DFT results

At the r²SCAN with HSE06 band edges level, Mg incorporated on the Y sublattice in Ba2Y(CO3)2F3 (#60) (remark: further charges may be stable) shows an ε(0/-) − E_v of 2.12 eV and an E_c − ε(0/-) of 5.25 eV.
According to r²SCAN, a Ca–Li defect pair (Ca_Ga–Li_Ga) in wurtzite GaN (remark: the host may rearrange around Ca_Ga–Li_Ga(0)) has a binding energy for Ca_Ga^0 + Li_Ga^0 ⇌ (Ca_Ga–Li_Ga)^0 (energy cost of separating the pair) of 0.98 eV.